Computed values

crystal  symmetry  system  method  coherence fraction κC/(κP + κC) at room temperature from r2SCAN BTE calculations with one element's mass modified [%]  r2SCAN BTE 4ph share of heat-carrying phonon scattering at room temperature with mass substitution on one element [%]  Λ50 at room temperature (phonon BTE, r2SCAN, mass of one element changed) [nm]  lattice thermal conductivity along the a axis at room temperature from the Boltzmann transport equation in r2SCAN with the atomic mass of one element changed [W m-1 K-1]  κl,b (300 K, BTE, r2SCAN, mass substitution on one element) [W m-1 K-1]  r²SCAN Boltzmann transport lattice thermal conductivity κ_lat along c at room temperature with an artificial mass for one element [W m-1 K-1]
lithium zinc germanate  Pc  temperature: 300, mass of: Li, mass: 108.0  Boltzmann equation in r²SCAN, with Li's mass set to 108  2.55  6.0  100.5  9.65  8.49  9.02
BeGeAsP  Cc  temperature: 300, mass of: As, mass: 31.0  Boltzmann equation in r²SCAN, with As's mass set to 31  0.00  5.0  385.6  49.70  52.40  51.17